Task: estimate the r2SCAN+rVV10 with HSE06 band edges result for the BN (0001) [P6$_3$/mmc]/MoS$_2$ (0001) [P6$_3$/mmc] heterojunction.
Answer: valence offset (film less substrate) -0.550 eV and conduction offset (film less substrate) 3.52 eV

Q: What does r2SCAN+rVV10 with HSE06 band edges give for the Na$_2$S (110) [Fm$\bar{3}$m]/CdZnTe$_2$ (100) [P$\bar{4}$m2] [zincblende (110)] heterojunction?
A: The valence offset (film less substrate) is -1.95 eV and the conduction offset (film less substrate) is 0.111 eV.

Task: estimate the r2SCAN+rVV10 with HSE06 band edges result for the YAlO$_3$ (001) [Pnma]/GdTaO$_4$ (001) [P2/c] heterojunction (remark: 4f levels left out).
Answer: valence offset (film less substrate) -0.0752 eV and conduction offset (film less substrate) 1.68 eV

Task: estimate the r2SCAN+rVV10 with HSE06 band edges result for Fm-3m SnF3(100) on I-42m Cu2CdSiTe4(001).
Answer: valence offset (film less substrate) -2.75 eV and conduction offset (film less substrate) 0.0835 eV

Task: estimate the r2SCAN+rVV10 with HSE06 band edges result for the MgCl$_2$ (0001) [P$\bar{3}$m1]/MoS$_2$ (0001) [P6$_3$/mmc] heterojunction, coincidence cell 2.
Answer: valence offset (film less substrate) -3.25 eV and conduction offset (film less substrate) 2.31 eV

Q: What does r2SCAN+rVV10 with HSE06 band edges give for the CaF$_2$ (111) [Fm$\bar{3}$m]/SrV$_2$O$_6$ (001) [Pnma] heterojunction?
A: The valence offset (film less substrate) is -2.07 eV and the conduction offset (film less substrate) is 3.22 eV.

Q: What does r2SCAN+rVV10 with HSE06 band edges give for the BN (0001) [P6$_3$/mmc]/AuI (001) [P4$_2$/ncm] heterojunction?
A: The valence offset (film less substrate) is -1.71 eV and the conduction offset (film less substrate) is 1.71 eV.

Q: What does r2SCAN+rVV10 with HSE06 band edges give for the PbI$_2$ (0001) [P6$_3$mc] [4H polytype]/MgB$_7$ (001) [Imma] heterojunction?
A: The valence offset (film less substrate) is -1.12 eV and the conduction offset (film less substrate) is -1.08 eV.

Task: estimate the r2SCAN+rVV10 with HSE06 band edges result for the WSe$_2$ (0001) [P6$_3$/mmc]/NiPS$_3$ (001) [C2/m] heterojunction.
Answer: valence offset (film less substrate) 1.71 eV and conduction offset (film less substrate) 0.128 eV

Task: estimate the r2SCAN+rVV10 with HSE06 band edges result for the PbF$_2$ (111) [Fm$\bar{3}$m]/Bi$_2$Se$_3$O$_{10}$ (100) [C2/c] heterojunction.
Answer: valence offset (film less substrate) 0.766 eV and conduction offset (film less substrate) 1.50 eV

Task: estimate the r2SCAN+rVV10 with HSE06 band edges result for cubic K2PtCl6(100)/tetragonal K2PtCl4(001).
Answer: valence offset (film less substrate) -1.61 eV and conduction offset (film less substrate) -1.75 eV

Q: What does r2SCAN+rVV10 with HSE06 band edges give for the LiCl (100) [Fm$\bar{3}$m]/Ca$_2$Ta$_2$O$_7$ (110) [Fd$\bar{3}$m] heterojunction?
A: The valence offset (film less substrate) is -1.37 eV and the conduction offset (film less substrate) is 2.81 eV.